Calculated properties

Ti2NbSnN (Cmcm) / r²SCAN / bulk modulus: 157 GPa
Sr2Co(SO3)3 (P-1) / r2SCAN+U / shear modulus: 23 GPa / Young's modulus E: 59 GPa
MgGe(BO3)2 (R-3) / r2SCAN with independent particles and HSE06's gap, at 589 nm / birefringence at 589 nm (if below the direct band gap): 0.083 / refractive index at 589 nm (for photon energies below the direct gap): 1.75
MgZn3Te4 (I-42m), temperature: 300, mass of: Mg, mass: 65.4 / Boltzmann equation in r2SCAN, with Mg's mass set to 65.4 / average lattice thermal conductivity at 300 K (BTE, r2SCAN) with the atomic mass of one element changed: 11.74 W/m·K / maximum directional κL at 300 K from the r2SCAN phonon Boltzmann transport equation with one element's mass modified: 11.91 W/m·K / r2SCAN BTE phonon thermal conductivity κph in the direction of poorest heat conduction at 300 K, with one element assigned a different mass: 11.41 W/m·K / κL,max/κL,min at 300 K (r²SCAN, BTE, mass of one element modified): 1.04 / mean phonon thermal conductivity of the isotopically pure crystal at 300 K from the Boltzmann transport equation in r2SCAN, with the mass of one element altered: 12.05 W/m·K / mean fractional linewidth ⟨Γ/ω⟩ at T = 300 K from the phonon BTE (r2SCAN, one element assigned a different mass): 1.00 %
Ta6Nb3Te2S3 (P21/m), (001) face / r2SCAN+rVV10 / surface energy: 0.72 J m⁻²
Sr2SiO4 (Cmc21) / r2SCAN0 / calculated minimum direct energy gap: 6.17 eV / mass density: 5.17 g/cc / E_compound − E_competing phases: 521 meV per atom [experiment: Sr2SiO4 (phase not stated): density 4.5 g/cm³]
alpha-Zr(SO4)2 / r²SCAN / mass density: 3.63 g/cc / E_compound − E_competing phases: -108 meV per atom / cohesive energy (E_coh): 5.16 eV per atom [experiment: density 3.71 g/cm³ (α, single crystal, direct density measurement)]
As4S5 (P21/m) / a thermal average over PBEsol's bands (fitted to HSE06's) / valence-band conductivity effective mass based on HSE06 bands: 1.870 m_0